Computed values

* LiNbO3-type LiTaO3, Li(Ta)^{0} center, 40-atom supercell, elemental reference states: MACE-MPA-0+D3(BJ) (machine-learned potential) energy of formation 12.72 eV
* AlBNP (P3m1), V(B)^{0} center, 36-atom simulation cell: PBE0 theoretical largest energy gap near the Fermi level 0.600 eV, theoretical E_LUMO − E_HOMO 0.000 eV
* fluorite-type SrF2: WC theoretical band gap 7.02 eV
* SnZnSe2 (R3m), Zn(Sn)^{0} center, 28-atom supercell, elemental reference states: PET-OMAD-S+D3(BJ) (machine-learned potential) energy of formation 0.37 eV
* TiTaSi4 (F222), Nb(Ti) center, on 1 of 6 sublattice sites: r2SCAN density of states within about 0.4 eV of the Fermi energy 0.272 states/eV per atom
* NbVN2 (P-6): PBEsol volume 10.3 Å³ per atom
* Ti3Si3N8 (P-6): PBE unit-cell edge length a 8.080 angstrom, c 3.052 angstrom
* TaNbAsP (Imm2): PBE density of states within about 0.2 eV of the Fermi energy 0.150 states/eV per atom, mean magnitude of the group velocity on the Fermi surface 3.470 10⁵ m/s
* Mg3Cd3SeTe5 (Cm): PBEsol E_f -0.64 eV atom⁻¹
* TiV3O8 (Cm): HSE03 highest spin magnetic moment among all atomic sites 0.778 μ_B
* W2GeSi3 (Amm2): PET-OMAD-S (machine-learned potential) modulus of rigidity (Hill average) 161.5 GPa, modulus of elasticity (Hill average) 384.8 GPa
* AlCu, (100)-oriented film, thickness of about 9 Å, with substitution of the outermost Al by Ti: PBE electron work function 3.28 eV